[r2SCAN+SOC] 8H-SiC (remark: doubtful: it includes the strain energy of another functional's geometry): formation energy from the elements = -0.4 eV atom⁻¹ [measured: SiC (cubic, beta, F-43m): formation enthalpy -65.3 kJ/mol (298.15 K)]
[PBE] CuCo [C2/m], +1.6% uniaxial strain along [100], other dimensions held: mean NN distance = 2.469 Å, shortest Cu–neighbor distance in the first coordination shell = 2.490 Å, longest center-to-vertex distance in the Cu coordination polyhedron = 2.640 Å
[LDA] NiCo₂Rh [P3m1] (remark: doubtful: it includes the strain energy of another functional's geometry): formation energy from the elements = 0.1 eV atom⁻¹
[MACE-MPA-0 (machine-learned potential)] FeSbS₄ [Cmmm]: frequency of the highest optical mode at Γ in the computed cell = 294.7 cm-1
[PBEsol] Al₂YN₃ [Cmc2₁]: longest center-to-vertex distance in the Y coordination polyhedron = 2.394 Å
[AM05] LaBiAl2O6 [R32]: calculated band-gap energy = 2.6 eV
[PBE] TiSnS4 [Imma], +2% uniaxial strain along [100], other dimensions held: strain energy = 2.190 meV per atom, uniaxial tensile stress (negative in compression) = 1.681 GPa
[r2SCAN+rVV10] PdFeSi₄ [R3̄m], -2.25% biaxial strain in the (0001) plane: N(E) within ~0.2 eV of E_F = 0.274 states/eV per atom